Simulation summary

kesterite Ag2ZnGeS4 in I-4 by DD-r2SCANH with spin-orbit coupling -> theoretical E$_{gap}$ 2.47 eV; vs observed: Ag2ZnGeS4 (phase not stated): band gap 2.5 eV (powder)
LiCaNi2As2 in P-3m1 by r2SCAN meta-GGA -> magnetization M 0.00 μB/atom
chalcopyrite CuGaTe$_{2}$ by r2SCAN meta-GGA -> theoretical E$_{gap}$ 0.72 eV; vs observed: band gap 1.23 eV (chalcopyrite)
α-Nb$_{2}$C in #62 by r2SCAN meta-GGA -> shear modulus of elasticity 127 GPa, modulus of elasticity in tension 323 GPa
platinum sulfide (PtS$_{2}$) in #166, (0001) surface by r2SCAN+D4 -> surface energy σ 0.15 J m⁻²
lanthanum iridium phosphide (LaIr$_{2}$P) in #180, (10$\bar{1}$1) surface by r2SCAN meta-GGA -> H$_{2}$O adsorption energy using the regularized-restored SCAN (r²SCAN) functional -1.02 eV, NH$_{3}$ adsorption energy using the regularized-restored SCAN (r²SCAN) functional -1.08 eV, E$_{ads}$(H$_{2}$O) − E$_{ads}$(NH$_{3}$) (r2SCAN) 0.057 eV
Zr$_{3}$CN$_{2}$ in #164, Va$_{\mathrm{N}}^{0}$ by r2SCAN meta-GGA -> change in total supercell magnetisation on introducing a vacancy 0.00 μ_B
Ba$_{2}$GeP$_{2}$ in #14 by r2SCAN meta-GGA -> K$_{0}$ 39 GPa
silver zinc indium selenide (AgZnInSe$_{3}$) in #8, Va$_{\mathrm{Ag}}^{0}$, Ag-rich by r2SCAN+rVV10 -> E$_{form}$ 0.45 eV
cobalt zinc gallium germanide (Co$_{4}$Zn$_{2}$GaGe) in #166 by r2SCAN meta-GGA -> E$_{form}$ -0.06 eV/atom
CuInGeS$_{4}$ in #82 by HSE06+D3 -> theoretical E$_{gap}$ 2.50 eV
scandium selenide (Sc$_{3}$Se) in #62 by r2SCAN meta-GGA -> E$_{form}$ -0.89 eV/atom
radium scandium oxide (Ra$_{2}$Sc$_{2}$O$_{5}$) in #55 by HSE06 hybrid DFT -> theoretical min. direct gap 4.20 eV, theoretical band gap with SOC 3.99 eV
Nb$_{5}$Os intermetallic in #65, (001) surface by RPBE (remark: on the Nb side of (001), nearest to Nb) -> DFT-RPBE N$_{2}$ dissociation barrier starting from the gas-phase molecule 0.04 eV
Cu$_{2}$ZnGeTeSe$_{3}$ in #8 by r2SCAN+rVV10 -> calculated density 5.74 g/cm^3, ΔE vs. competing phases 29 meV per atom, cohesive energy per atom 3.42 eV/atom
Zn2HfO4 in C2/m by an optimally tuned hybrid (PBE-based) -> SR exact-exchange weight from optimal tuning 27.3 %, mean-square spread of the Wannier orbital chosen for optimal tuning 1.01 Å²